DFT results

Within ωB97X-D3(BJ), the reactant complex of the gas-phase abstraction Cu(Me-amd) + CH3 → Cu(CH3NC(CH2)NCH3) + CH4 (doublet; Me-amd: N,N'-dimethylacetamidinate) is found to have a C-H distance (bond that the reaction breaks) of 1.10 Å, a C-H Mayer bond order (bond that the reaction breaks) of 0.95, a C-H distance (bond that the reaction forms) of 6.07 Å and a C-H Mayer bond order (bond that the reaction forms) of 0.00.

the gas-phase abstraction Al(CH3CH(CH3)O)(CH3)2 + NH2 → Al(CH3C(CH3)O)(CH3)2 + NH3 was studied in ωB97X-D3(BJ), where its C-H distance (reacting bond in the first reactant) equals 1.11 Å, its C-H Mayer bond order (reacting bond in the first reactant) equals 0.92, its Hirshfeld charge on the Al in the first reactant equals 0.61 e and its Hirshfeld charge on the C at the reaction site in the first reactant equals 0.03 e.

Within ωB97X-D3(BJ), the transition state of the gas-phase abstraction Cu(dmap)2 + CH3 → Cu(CH3N(CH3)CH2C(CH3)O)(dmap) + CH4 (singlet path; dmap: 1-dimethylamino-2-propoxide) (remark: spin-contaminated) is found to have a C-H distance (breaking bond) of 1.24 Å, a C-H Mayer bond order (breaking bond) of 0.60, a C-H distance (forming bond) of 1.54 Å and a C-H Mayer bond order (forming bond) of 0.41.

Within ωB97X-D3(BJ), the transition state of the gas-phase abstraction Zn(CH3)2 + O → Zn(CH2)(CH3) + OH (triplet path) is found to have a C-H distance (breaking bond) of 1.30 Å, a C-H Mayer bond order (breaking bond) of 0.52, a O-H distance (forming bond) of 1.18 Å and a O-H Mayer bond order (forming bond) of 0.49.

Within ωB97X-D3(BJ), the abstraction reaction Si(OCH3)4 + Br → Si(OCH2)(OCH3)3 + HBr in the gas phase is found to have a C-H distance (reacting bond in the first reactant) of 1.10 Å, a C-H Mayer bond order (reacting bond in the first reactant) of 0.97 and a Hirshfeld charge on the C at the reaction site in the first reactant of -0.02 e.

Within ωB97X-D3(BJ), the product complex of the gas-phase abstraction Ru(EtCp)2 + F → Ru(cyclo[C(CH2CH2)CHCHCHCH])(EtCp) + HF (doublet) is found to have a C-H distance (bond that the reaction breaks) of 4.10 Å, a C-H Mayer bond order (bond that the reaction breaks) of 0.00, a F-H distance (bond that the reaction forms) of 0.95 Å and a F-H Mayer bond order (bond that the reaction forms) of 0.89.

Hf(CH3O)4 + NH2 → Hf(CH3O)3(HCHO) + NH3 (abstraction, gas phase) was studied in ωB97X-D3(BJ), where its C-H distance (reacting bond in the first reactant) equals 1.10 Å, its C-H Mayer bond order (reacting bond in the first reactant) equals 0.98, its Hirshfeld charge on the Hf in the first reactant equals 0.88 e and its Hirshfeld charge on the C at the reaction site in the first reactant equals -0.03 e.

the reactant complex of the gas-phase abstraction Rh(Me-amd)(CO)2 + Cl → Rh(CH3NC(CH2)NCH3)(CO)2 + HCl (doublet; Me-amd: N,N'-dimethylacetamidinate) was studied in ωB97X-D3(BJ), where its C-H distance (bond that the reaction breaks) equals 1.10 Å, its C-H Mayer bond order (bond that the reaction breaks) equals 0.93, its Cl-H distance (bond that the reaction forms) equals 3.33 Å and its Cl-H Mayer bond order (bond that the reaction forms) equals 0.00.